Computed values

Task: estimate the HSE06-D3(BJ)//r²SCAN+rVV10 result for the reaction O-H* + MoCl5 → O-MoCl4* + HCl (with that O pulled off the surface) on monoclinic HfO2(-111) hydroxylated to 2.3 OH/nm² at terminal sites and 2.3 OH/nm² at bridging sites (1.31 nm² cell) (remark: not checked against measurements; other bonds change too).
Answer: reaction energy before product desorption, relative to the separated reactants -3.62 eV, reaction energy including product desorption, relative to the separated reactants -3.15 eV and ΔE_des (gaseous product) 0.46 eV